Computed values

Task: estimate the B2GP-PLYP-D3(BJ)//ωB97X-D3(BJ) result for gaseous ZnEt(NiPr2) (name: (diisopropylamido)(ethyl)zinc) (remark: not checked against measurements; the ion is at best metastable).
Answer: adiabatic electron affinity -0.47 eV and vertical detachment energy of the anion 0.31 eV